When Co2TiIn (Fm-3m) is calculated with DFT (r2SCAN), the In 5p electron count per atom (filled states) is 2.8 and the occupied In 5p band centre relative to E_F is -3.44 eV.

When TlCu₄Se₃ (P4/mmm) is calculated with DFT (r2SCAN), the Tl 6s electron count per atom (filled states) is 1.9, the occupied Tl 6s band centre relative to E_F is -5.22 eV, the Tl 6p electron count per atom (filled states) is 1.0, the Cu 3d electron count per atom (filled states) is 9.7, the occupied Cu 3d band centre relative to E_F is -2.35 eV and the Se 4p electron count per atom (filled states) is 4.8.

We ran r2SCAN+rVV10 on Ac2SiBr2 (P-3m1) and found that its Ac 6d electron count per atom (filled states) is 1.8, its Ac 5f electron count per atom (filled states) is 0.3, its occupied Ac 5f band center relative to the valence band maximum is -2.26 eV, its Si 3p electron count per atom (filled states) is 3.2, its occupied Si 3p band center relative to the valence band maximum is -0.53 eV and its Br 4p electron count per atom (filled states) is 5.3.

We ran r2SCAN+rVV10 on Ba₄Bi₂O (P2₁/m) and found that its O 2p electron count per atom (filled states) is 5.2 and its occupied O 2p band center relative to the valence band maximum is -3.16 eV.

We ran DFT (r2SCAN) on La₁₁Au₄In₉ (Cmmm) and found that its In 5s electron count per atom (filled states) is 1.2, its occupied In 5s band centre relative to E_F is -5.43 eV, its In 5p electron count per atom (filled states) is 2.1 and its occupied In 5p band centre relative to E_F is -1.68 eV.

We ran DFT (r2SCAN) on TlNbWO₆ (Imma) and found that its Tl 6s electron count per atom (filled states) is 1.9, its occupied Tl 6s band center relative to the valence band maximum is -2.89 eV, its Tl 6p electron count per atom (filled states) is 0.3, its occupied Tl 6p band center relative to the valence band maximum is -2.45 eV, its Nb 4d electron count per atom (filled states) is 2.5 and its occupied Nb 4d band center relative to the valence band maximum is -3.40 eV.

When Na₂La₂PaSe₆ (C2/m) is calculated with r2SCAN+rVV10, the Se 4p electron count per atom (filled states) is 4.6 and the occupied Se 4p band center relative to the valence band maximum is -2.93 eV.

We ran DFT (r2SCAN) on TiNiPdIn (F-43m) and found that its In 5s electron count per atom (filled states) is 1.2, its occupied In 5s band centre relative to E_F is -6.74 eV, its In 5p electron count per atom (filled states) is 2.7 and its occupied In 5p band centre relative to E_F is -3.32 eV.

When Sc5Ir2Sn4 (Pbam) is calculated with DFT (r2SCAN), the Sn 5p electron count per atom (filled states) is 3.0 and the occupied Sn 5p band centre relative to E_F is -3.18 eV.

We ran DFT (r2SCAN) on Am₂(CN₂)Cl₂ (C2/m) and found that its N 2p electron count per atom (filled states) is 3.8, its occupied N 2p band center relative to the valence band maximum is -6.17 eV, its Cl 3p electron count per atom (filled states) is 5.3 and its occupied Cl 3p band center relative to the valence band maximum is -5.92 eV.

When Zr₄RuPd (Cmmm) is calculated with DFT (r2SCAN), the Zr 4d electron count per atom (filled states) is 3.0, the occupied Zr 4d band centre relative to E_F is -1.65 eV, the Ru 4d electron count per atom (filled states) is 7.4, the occupied Ru 4d band centre relative to E_F is -2.28 eV, the Pd 4d electron count per atom (filled states) is 9.2 and the occupied Pd 4d band centre relative to E_F is -3.86 eV.

When Ca₂Cu₅Ga₄ (Fmmm) is calculated with DFT (r2SCAN), the Cu 3d electron count per atom (filled states) is 9.7, the occupied Cu 3d band centre relative to E_F is -3.39 eV, the Ga 4s electron count per atom (filled states) is 1.4, the occupied Ga 4s band centre relative to E_F is -6.66 eV, the Ga 4p electron count per atom (filled states) is 2.8 and the occupied Ga 4p band centre relative to E_F is -3.03 eV.